Zr3Fe2CoO (Fd-3m, #227) was studied in r2SCAN meta-GGA, where its magnetization M equals 0.82 Bohr magnetons per atom. Within r2SCAN+rVV10, Cr2Se2S (P-1, #2) (remark: the magnetic order is undecided) is found to have a magnetization M of 0.00 Bohr magnetons per atom. Sr3WTe5 (Pmmm, #47) was studied in r2SCAN meta-GGA (remark: the magnetic order is undecided), where its magnetization M equals 0.00 Bohr magnetons per atom. Within r2SCAN meta-GGA, TiNb2Fe2Co2Zn (P-4m2, #115) is found to have a magnetization M of 0.00 Bohr magnetons per atom. LaNbF7 (P-1, #2) was studied in r2SCAN+rVV10 (remark: the magnetic order is undecided), where its magnetization M equals 0.00 Bohr magnetons per atom. Within r2SCAN meta-GGA, Ba5TbTe3 (P-1, #2) (remark: 4f moments left out) is found to have a magnetization M of 0.02 Bohr magnetons per atom. In4C4PH12ClF12 (Cm) was studied in r2SCAN meta-GGA, where its magnetization M equals 0.00 Bohr magnetons per atom. CuMg9O10 (C2/m) was studied in r2SCAN+U, where its magnetization M equals 0.00 Bohr magnetons per atom. Lu2Ta3ReRu8OsSn5 (I-4m2) was studied in r2SCAN meta-GGA, where its magnetization M equals 0.00 Bohr magnetons per atom. MgMn2Pd3 (Cmme, #67) was studied in r2SCAN meta-GGA, where its magnetization M equals 0.00 Bohr magnetons per atom. Y2CuFeO5 (Pnma, #62) was studied in r2SCAN+U, where its magnetization M equals 0.00 Bohr magnetons per atom. Within r2SCAN meta-GGA, Mn3CoGe (P213, #198) (remark: the magnetic order is undecided) is found to have a magnetization M of 1.26 Bohr magnetons per atom.